With r²SCAN+rVV10, we obtain for a surface W atom (bonded to 10 W, and to O and S of the adsorbate; 0.1 Å above the adsorbate-free surface's top heavy atom) beside reacted SOCl2 (split into S (on W), O (on W) and 2 × Cl (on W)) on W(110) (clean surface) (coverage = 0.88/nm2) (remark: other products may be lower) a shortest bond length W-W of 2.70 Å, a longest bond length W-W of 3.19 Å, a bond length W-O (to the adsorbate) of 2.07 Å and a bond length W-S (to the adsorbate) of 2.78 Å.